Simulation summary

compound & symmetry & system & method & remark & result & measured \\
\hline
TiRuO$_{4}$ & P-42$_{1}$m, tetragonal & (100) in-plane biaxial strain of +0.5% & MACE-MPA-0 (machine-learned potential) & - & energy difference ΔE with respect to the unstrained lattice 0.290 meV per atom; mean in-plane stress σ$_{∥}$ (positive = tensile) 0.858 GPa & - \\
rock-salt HfN & - & - & MACE-MPA-0 (machine-learned potential) & - & speed of sound (longitudinal, polycrystalline) 5.758 km/s; v$_{t}$ (polycrystal) 3.061 km/s; elastic Debye temperature θ$_{D}$ 449.2 K & Debye temperature = 421 K (B1, calorimetric, computed per mole of metal atoms only, low-temperature specific heat) \\
PbHfS$_{3}$ & Pnma, orthorhombic & under uniaxial strain of -1.5% in the [010] direction, other dimensions fixed & HSE06@PBE & - & calculated E$_{g}$ (direct) 2.321 eV & - \\
MgCo$_{4}$O$_{5}$ & R3m, rhombohedral & - & GGA-PBE & - & net magnetization 1.14 μB/atom & - \\
B$_{4}$N$_{3}$As & P-6m2, hexagonal & - & PET-MAD-S 1.6+D3(BJ) (machine-learned potential) & - & enthalpy of formation 0.13 eV/atom & - \\
TiO$_{2}$ & P4$_{2}$/nmc, tetragonal & in the ZrO$_{2}$ lattice & GGA-PBEsol & - & hole effective mass m$_{h}$* harmonically averaged over directions 1.181 m_0 & unstrained TiO2 (anatase, I41/amd): hole mass = 0.8 m_e \\
hcp Ir & - & (0001) in-plane biaxial strain of -1% & GGA-PBEsol & without LO-TO splitting & highest-frequency Γ mode without LO–TO splitting 203 cm^-1 & - \\
NbMo$_{3}$N$_{4}$ & P-6m2, hexagonal & (0001) in-plane biaxial strain of +0.5% & GGA-PBE & - & strain component in the direction normal to (0001) -0.263 % & - \\
Mn$_{5}$CdTe & P4/mmm, tetragonal & - & r²SCAN & doubtful: it includes the strain energy of another functional's geometry & enthalpy of formation 0.17 eV/atom & - \\
HfO2 & Pca21 & +1% biaxial strain in the (001) plane & GGA-PBE & doubtful & energy difference ΔE with respect to the unstrained lattice 2.707 meV per atom & - \\
Co2Ni2CuPd & P3m1 & +2% uniaxial strain along [0001] & GGA-PBE & - & cell parameter a 2.566 angstrom; c-axis length 25.47 angstrom; mass density 9.262 g/cm³; mean nearest-neighbour distance 2.503 angstrom; d$_{min}$(Cu–first shell) 2.566 angstrom; longest center-to-vertex distance in the Cu coordination polyhedron 2.598 angstrom & - \\
TiAl & R-3m, rhombohedral & - & GGA-PBE & - & cell parameter a 2.884 angstrom; c-axis length 14.00 angstrom; mass density 3.697 g/cm³; mean nearest-neighbour distance 2.867 angstrom & TiAl (P4/mmm): density = 3.9 g/cm³ \\